DFT results

Formula; Symmetry; Case; Method; Remark; Result
C4Mo3Ta; Pm-3m; at the lattice parameters of TaTi3C4; GGA-PBE; -; "mean distance to the nearest neighbour 2.188 Å; mean distance from the Mo site to its 6 nearest neighbours 2.188 Å"
Hf2NbO8Si; Cmm2; at the lattice parameters of Hf2TiSiO8; GGA-PBE; -; "mean distance to the nearest neighbour 1.907 Å; mean distance from the Nb site to its 6 nearest neighbours 2.034 Å"
O6RuSnSr2; C2/m; shear strain of +1.5% between the [010] and [001] directions; GGA-PBEsol; -; "mean distance to the nearest neighbour 2.093 Å; shortest distance from Sn to its first shell of neighbours 2.055 Å; longest distance from Sn to its first shell of neighbours 2.075 Å"
ordered Sc0.5In0.5N; P3m1; at the lattice parameters of ScGaN2; GGA-PBE; -; "mean distance to the nearest neighbour 2.035 Å; mean distance from the In site to its 4 nearest neighbours 2.079 Å"
gamma-HMnO2; P21/c; +2.25% shear strain between [100] and [010]; r²SCAN; -; "mean distance to the nearest neighbour 1.372 Å; shortest distance from O to its first shell of neighbours 1.014 Å; longest distance from O to its first shell of neighbours 1.580 Å"
Mo2SSe3; -; sheet; GGA-PBEsol; -; "mean distance to the nearest neighbour 2.453 Å; height between the outermost atoms 3.381 Å; lattice constant a 3.236 Å; lattice constant b 5.601 Å; mean distance from the Mo site to its 6 nearest neighbours 2.486 Å"
HgO3Pb; R32; (0001) in-plane biaxial strain of +2%, no out-of-plane cell relaxation; r²SCAN; -; "mean distance to the nearest neighbour 2.239 Å; shortest distance from Hg to its first shell of neighbours 2.296 Å; longest distance from Hg to its first shell of neighbours 2.296 Å"
CoIrNi; P3m1; shear strain of +1.5% between the [0001] and [11-20] directions; GGA-PBEsol; doubtful; "mean distance to the nearest neighbour 2.464 Å; shortest distance from Ni to its first shell of neighbours 2.423 Å; longest distance from Ni to its first shell of neighbours 2.609 Å"
SSe3TaW; P3m1; (0001) in-plane biaxial strain of +2.25%, no out-of-plane cell relaxation; PBE+D3(BJ); -; "mean distance to the nearest neighbour 2.540 Å; shortest distance from W to its first shell of neighbours 2.453 Å; longest distance from W to its first shell of neighbours 2.567 Å"
Ag3Cu2In; P-6m2; (0001) in-plane biaxial strain of +3%, no out-of-plane cell relaxation; GGA-PBE; -; "mean distance to the nearest neighbour 2.797 Å; shortest distance from In to its first shell of neighbours 2.816 Å; longest distance from In to its first shell of neighbours 3.055 Å"
GaS; P-6m2; (0001) in-plane biaxial strain of +3%, no out-of-plane cell relaxation; PBE+D3(BJ); -; "mean distance to the nearest neighbour 2.375 Å; shortest distance from Ga to its first shell of neighbours 2.374 Å; longest distance from Ga to its first shell of neighbours 2.457 Å"
CuPt-ordered Ga2AsSb; R3m; -; GGA-PBE; -; "mean distance to the nearest neighbour 2.539 Å; lattice constant a 4.228 Å; lattice constant c 20.72 Å; mean distance from the Ga site to its 4 nearest neighbours 2.591 Å"